Simulation summary

According to SCAN, O2 Sb2 Se1 (I4/mmm) (remark: doubtful: it includes the strain energy of another functional's geometry) has an enthalpy of formation of -0.91 eV atom⁻¹.
At the r²SCAN level, Al1 Cu1 W1 (P3_112) shows an enthalpy of formation of 0.22 eV atom⁻¹.
According to HSE, Hf1 S3 Se1 Ta1 (P3m1) (remark: doubtful: it includes the strain energy of another functional's geometry) has an enthalpy of formation of -1.35 eV atom⁻¹.
At the TM level, ordered Zr0.5Ti1.5Pd (Amm2) shows an enthalpy of formation of -0.41 eV atom⁻¹.
At the GGA-PBEsol level, Sn3Ge3N8 (R-3m) (remark: doubtful: two programs disagree under PBEsol) shows an enthalpy of formation of 0.03 eV atom⁻¹.
At the PET-OMat-S (machine-learned potential) level, Ag1 Ba2 Cu1 (R3m) shows an enthalpy of formation of -0.15 eV atom⁻¹.
According to r2SCAN+rVV10, Al1 Fe2 Mo1 N1 (P4/mmm) (remark: doubtful: it includes the strain energy of another functional's geometry) has an enthalpy of formation of -0.27 eV atom⁻¹.
At the PET-OMat-S (machine-learned potential) level, Au1 Br3 Cs1 Rb3 (Amm2) shows an enthalpy of formation of -1.48 eV atom⁻¹.
At the GGA-PBEsol level, Al1 Ga2 In1 Sb4 (R3m) shows an enthalpy of formation of -0.10 eV atom⁻¹.
At the GGA-PBEsol level, Ag3 Al2 Au1 La2 Mg2 (C2) shows an enthalpy of formation of -0.38 eV atom⁻¹.
According to GGA-PBEsol, As1 Pd5 Zn1 (P4/mmm) has an enthalpy of formation of -0.41 eV atom⁻¹.
At the r2SCAN+D3(BJ)-ATM level, H6 Pd1 Rb2 (Fm-3m) shows an enthalpy of formation of -0.30 eV atom⁻¹.
At the r²SCAN level, N4 Nb1 Ru1 Zr2 (Pmm2) shows an enthalpy of formation of -1.11 eV atom⁻¹.
According to BEEF-vdW, VB3 (C2/m) has an enthalpy of formation of -0.51 eV atom⁻¹.
According to TM, Al1 Ga1 Te5 (I-4) has an enthalpy of formation of -0.28 eV atom⁻¹.
According to HSE06+D3(BJ), P2 S1 Se2 (C2/m) has an enthalpy of formation of -0.03 eV atom⁻¹.
According to BLYP, Al1 Ru3 Ti2 (P4/mmm) (remark: doubtful: it includes the strain energy of another functional's geometry) has an enthalpy of formation of -0.76 eV atom⁻¹.
At the SevenNet-l3i5 (machine-learned potential) level, GeTiO4 (Cc) shows an enthalpy of formation of -2.32 eV atom⁻¹.
According to rev-vdW-DF2, As1 Br1 Se1 (P2_1/m) has an enthalpy of formation of -0.42 eV atom⁻¹.
According to r²SCAN, Au1 Cu1 Pd1 Sn1 (I-4m2) has an enthalpy of formation of -0.17 eV atom⁻¹.
According to HSE, C1 N1 Ta2 (Amm2) has an enthalpy of formation of -0.81 eV atom⁻¹.
At the HSE level, Au1 Lu1 O1 S1 (Cmme) shows an enthalpy of formation of -1.97 eV atom⁻¹.
At the WC level, Au2 Br3 I1 Rb6 (C2) (remark: doubtful: it includes the strain energy of another functional's geometry) shows an enthalpy of formation of -1.21 eV atom⁻¹.
According to optB88-vdW, Si6 V1 W1 Zr1 (Fmm2) (remark: doubtful: it includes the strain energy of another functional's geometry) has an enthalpy of formation of -0.16 eV atom⁻¹.
At the rSCAN level, ordered Sr2Sb0.5As0.5 (Cmcm) (remark: doubtful: it includes the strain energy of another functional's geometry) shows an enthalpy of formation of -1.02 eV atom⁻¹.
At the GGA-PBEsol level, Nb2 Ta1 Ti1 (F-43m) shows an enthalpy of formation of 0.04 eV atom⁻¹.
According to GGA-PBEsol, Ga1 Ni1 Ti1 (I4mm) has an enthalpy of formation of -0.47 eV atom⁻¹.
At the N12 level, CaIn4Bi2 (C2/m) shows an enthalpy of formation of -0.20 eV atom⁻¹.
According to PET-MAD-S 1.6 (machine-learned potential), Al1 In3 S2 Si2 (C2) has an enthalpy of formation of -0.30 eV atom⁻¹.
According to GGA-PBEsol, Co2 Ge2 Ti1 Zn1 (P-3m1) has an enthalpy of formation of -0.34 eV atom⁻¹.
According to HSE, MgSn3O4 (Amm2) (remark: doubtful: it includes the strain energy of another functional's geometry) has an enthalpy of formation of -1.49 eV atom⁻¹.
At the r2SCAN+SOC level, PtAgCuAl3 (Pmm2) shows an enthalpy of formation of -0.35 eV atom⁻¹.